Computed values

| Formula | Symmetry | System | Method | Remark | Result |
|---|---|---|---|---|---|
| Rh2ZnAl | Fm-3m | (210) surface | r2SCAN | - | surface energy 2.40 J m⁻² |
| Ca2Lu2Si2O9 | P21/c | - | HSE06 | - | calculated direct gap E$_g$^dir 6.32 eV |
| Ga$_7$Pt$_2$Ru$_4$ | I4/mmm, No. 139 | - | r2SCAN | - | magnetic moment per atom 0.00 μB/atom |
| Be$_2$Ni$_4$SiZn$_2$ | I4mm, No. 107 | - | r2SCAN | the magnetic order is undecided | maximum on-site magnetic moment 0.17 μ_B; μ$_{0M}$ 0.00 T; magnitude of the spin polarisation of the Fermi-level density of states 0.00 %; ferromagnetic stabilization energy relative to the lowest competing magnetic order 0.0 meV per magnetic atom |
| Co$_5$Fe$_2$Si (2 0 1) | Pbam, No. 55 | - | r2SCAN | - | ΔE_H$_2$O* (r2SCAN) -0.58 eV; ΔE_NH$_3$* (r2SCAN) -0.92 eV; adsorption energy of H$_2$O relative to that of NH$_3$ at the r²SCAN level 0.34 eV |
| monoclinic HfMo$_2$O$_8$ | C2/c, No. 15 | N substituting for O | the study of a defect (r²SCAN, along one configuration coordinate) | - | defect Huang-Rhys factor S 11.5; width of the acceptor-related luminescence band at room temperature 0.66 eV |
| B20 RuSi | - | elements: metals | r²SCANh | - | minimum swap energy ΔE$_{swap}$ over pairs of unlike atoms 3.04 eV |
| F$_6$In$_2$NaRb | Pc, No. 7 | - | r²SCAN+rVV10 | - | elastic shear modulus 22 GPa; elastic modulus 56 GPa |
| Tl3VO4 | P63 | - | HSE06 | - | calculated VBM–CBM gap 3.31 eV |
| Na3OF | Pnma | - | r2SCAN | - | calculated density 2.38 g cm⁻³; energy relative to competing phases 84 meV/atom; cohesive energy (E$_{coh}$) 3.30 eV per atom |
| Li$_4$N$_6$Si$_2$Sr$_3$ | C2/m, No. 12 | - | r2SCAN | - | E$_{form}$ -1.00 eV per atom |
| Gd3O(CO3)3(OH) | P31c | - | HSE06 | the magnetic order is undecided | magnetic moment per atom 0.00 μB/atom |